formula & case & method & remark & result \\
\hline
polar Pca2₁ phase of HfO₂ with 6.25 cat.% Ti & -2% biaxially strained (001) film, disorder represented by a single Hf₃₀Ti₂O₆₄ SQS, concerted polarization flip, polar and spacer layers exchanging roles & DFT (r2SCAN) & not checked against measurements & switching barrier 89.0 meV per formula unit; energy of the reversed state relative to the start, with the dopants left in place 0.0 meV per formula unit; spontaneous polarization (half the charge switched along c) 59.4 μC/cm² \\
oxygen-doped wurtzite Al₀.₆₇Sc₀.₃₃N (6.25% of the anion sites) with 2.08% compensating cation vacancies & zero pressure, single Al₃₁Sc₁₆N₄₅O₃ SQS realization, lowest switching path found with all atoms free to move independently, 48 f.u. & DFT-PBEsol & not checked against measurements & switching barrier 58.2 meV per formula unit \\
wurtzite GaN with La on 33.3% of the cation sites & (0001) film at +1% biaxial strain, one quasi-random Ga32La16N48 cell, lowest unconstrained path found for polarization reversal in 48 formula units & DFT (LDA) & not checked against measurements; the path passes a structure below both polar states & switching barrier 24.5 meV per formula unit \\
polar Pca2₁ phase of ZrO₂ with 6.25 cat.% Ge & (001) thin film, in-plane biaxial strain 0%, one Zr₃₀Ge₂O₆₄ quasirandom supercell, homogeneous ferroelectric switching with the path passing through the tetragonal polymorph & r2SCAN+rVV10 & not checked against measurements & switching barrier 21.7 meV per formula unit; energy of the reversed state relative to the start, with the dopants left in place 10.5 meV per formula unit; spontaneous polarization (half the charge switched along c) 43.4 μC/cm² \\
Zn-Mo co-doped wurtzite GaN with 6.25% Zn and 2.08% Mo on the cation sites & zero external stress, single Ga₄₄Zn₃MoN₄₈ SQS cell, concerted ferroelectric switching via layered hexagonal geometry & HSE06 on r2SCAN+rVV10 geometries & not checked against measurements & switching barrier 430.0 meV per formula unit \\
Zn-substituted polar orthorhombic ZrO₂ with Zn on 3.12% of cation sites and 1.56% of the O sites vacant to compensate it & zero pressure, single Zr₃₁ZnO₆₃ SQS realization, lowest switching path found with all atoms free to move independently, 32 f.u. & DFT (r2SCAN) & not checked against measurements & switching barrier 24.9 meV per formula unit \\
wurtzite Al₀.₇₅Sc₀.₂₅N containing 12.5 at.% gadolinium relative to total cations & zero external stress, single Al₃₀Sc₁₂Gd₆N₄₈ SQS cell, concerted ferroelectric switching via layered hexagonal geometry & DFT (LDA) & not checked against measurements & switching barrier 93.2 meV per formula unit; energy of the reversed state relative to the start, with the dopants left in place 9.7 meV per formula unit \\
Mg-substituted polar orthorhombic HfO₂ with Mg on 3.12% of cation sites and 1.56% of the O sites vacant to compensate it & (111) film, -2% biaxial strain, one Hf₃₁MgO₆₃ SQS, lowest-barrier unconstrained switching path found, 32 f.u. & HSE06 on r2SCAN+rVV10 geometries & not checked against measurements & switching barrier 28.3 meV per formula unit \\
Gd-substituted polar orthorhombic Hf₀.₅Zr₀.₅O₂ with Gd on 6.25% of cation sites and 1.56% of the O sites vacant to compensate it & (111) film, -2% biaxial strain, one Hf₁₅Zr₁₅Gd₂O₆₃ SQS, lowest-barrier unconstrained switching path found, 32 f.u. & HSE06 on r2SCAN+rVV10 geometries & not checked against measurements & switching barrier 35.7 meV per formula unit \\
wurtzite AlN containing 33.3 at.% gadolinium relative to total cations & film orientation (0001), biaxial strain -2%, one Al₃₂Gd₁₆N₄₈ SQS, switching path: uniform, via layered hexagonal & DFT (LDA) & not checked against measurements & switching barrier 465.0 meV per formula unit; energy of the reversed state relative to the start, with the dopants left in place 4.5 meV per formula unit \\
Lu/Ta co-substituted Pca2₁ HfO₂ (Lu on 3.12% of cation sites, Ta on 3.12% of cation sites) & zero pressure, single Hf₃₀LuTaO₆₄ SQS realization, lowest switching path found with all atoms free to move independently, 32 f.u. & DFT (LDA) & not checked against measurements & switching barrier 58.6 meV per formula unit \\
wurtzite ZnO with Cd on 41.7% of the cation sites & stress-free, one quasi-random Zn28Cd20O48 cell, uniform polarization reversal through the layered hexagonal structure & DFT (r2SCAN) & not checked against measurements & switching barrier 85.0 meV per formula unit; energy of the reversed state relative to the start, with the dopants left in place -1.2 meV per formula unit; spontaneous polarization (half the charge switched along c) 75.6 μC/cm² \\
polar orthorhombic (Pca21) HfO2 with Si on 6.25% of the cation sites & stress-free, one quasi-random Hf30Si2O64 cell, uniform polarization reversal through the tetragonal structure & r2SCAN+rVV10 & not checked against measurements; the tetragonal structure is distorted & switching barrier 33.0 meV per formula unit; energy of the reversed state relative to the start, with the dopants left in place 6.3 meV per formula unit; spontaneous polarization (half the charge switched along c) 42.6 μC/cm² \\
zirconium-doped Pca2_1 HfO₂ (25% of cation sites) with the dopants filling neighbouring cation planes perpendicular to the polar c axis successively & Hf₂₄Zr₈O₆₄ cell at zero stress, coherent polarization reversal along the Pbcm pathway, O ions moving across the cation planes & r2SCAN+rVV10 & not checked against measurements & switching barrier 158.2 meV per formula unit; energy of the reversed state relative to the start, with the dopants left in place 0.0 meV per formula unit; spontaneous polarization (half the charge switched along c) 67.8 μC/cm² \\
hexagonal wurtzite Al₀.₆₇Sc₀.₃₃N with a cation-site Mg fraction of 2.08% and an anion-site O fraction of 2.08% & zero pressure, single Al₃₁Sc₁₆MgN₄₇O SQS realization, lowest switching path found with all atoms free to move independently, 48 f.u. & HSE06 on r2SCAN+rVV10 geometries & not checked against measurements & switching barrier 62.3 meV per formula unit \\
wurtzite AlN containing 25 at.% scandium relative to total cations & (0001) film, +1% biaxial strain, one Al₃₆Sc₁₂N₄₈ SQS, lowest-barrier unconstrained switching path found, 48 f.u. & r2SCAN+rVV10 & not checked against measurements & switching barrier 71.0 meV per formula unit \\
ZrO₂, polar orthorhombic phase (Pca21) & film orientation (111), biaxial strain -2%, switching mode uniform, path via Pbcm with O through the cation planes & DFT (r2SCAN) & not checked against measurements & switching barrier 126.2 meV per formula unit; spontaneous polarization (half the charge switched along c) 65.4 μC/cm² \\
polar Pca2₁ phase of ZrO₂ with 3.12 cat.% Sn & zero stress, single Zr₃₁SnO₆₄ SQS, homogeneous polarization switching via Pbcm, O ions crossing the cation planes & DFT (LDA) & not checked against measurements & switching barrier 130.6 meV per formula unit; energy of the reversed state relative to the start, with the dopants left in place 0.1 meV per formula unit; spontaneous polarization (half the charge switched along c) 66.8 μC/cm² \\
wurtzite Al0.75Sc0.25N with Y on 8.33% of the cation sites & (0001) film at +3% biaxial strain, one quasi-random Al32Sc12Y4N48 cell, lowest unconstrained path found for polarization reversal in 48 formula units & HSE06 on r2SCAN+rVV10 geometries & not checked against measurements & switching barrier 43.2 meV per formula unit \\
wurtzite GaN & (0001) film at -1% biaxial strain, uniform polarization reversal through the layered hexagonal structure & r2SCAN+rVV10 & not checked against measurements & switching barrier 642.7 meV per formula unit \\
Gd/Ta co-substituted Pca2₁ Hf₀.₅Zr₀.₅O₂ (Gd on 6.25% of cation sites, Ta on 6.25% of cation sites) & zero stress, single Hf₁₄Zr₁₄Gd₂Ta₂O₆₄ SQS, homogeneous polarization switching via the tetragonal phase & DFT-PBEsol & not checked against measurements; probably an upper bound & switching barrier 48.2 meV per formula unit \\
Pb-substituted polar orthorhombic ZrO₂ with Pb on 9.38% of cation sites and 4.69% of the O sites vacant to compensate it & zero stress, single Zr₂₉Pb₃O₆₁ SQS, homogeneous polarization switching via Pbcm, O ions crossing the cation planes & DFT (r2SCAN) & not checked against measurements & switching barrier 114.9 meV per formula unit; energy of the reversed state relative to the start, with the dopants left in place 1.1 meV per formula unit; spontaneous polarization (half the charge switched along c) 63.6 μC/cm² \\
wurtzite AlN with Sc on 41.7% of the cation sites & (0001) film at +3% biaxial strain, one quasi-random Al28Sc20N48 cell, lowest unconstrained path found for polarization reversal in 48 formula units & HSE06 on r2SCAN+rVV10 geometries & not checked against measurements & switching barrier 22.4 meV per formula unit \\
wurtzite Al₀.₇₅Sc₀.₂₅N containing 8.33 at.% lanthanum relative to total cations & film orientation (0001), biaxial strain -2%, one Al₃₂Sc₁₂La₄N₄₈ SQS, switching path: uniform, via layered hexagonal & HSE06 on r2SCAN+rVV10 geometries & not checked against measurements & switching barrier 468.1 meV per formula unit \\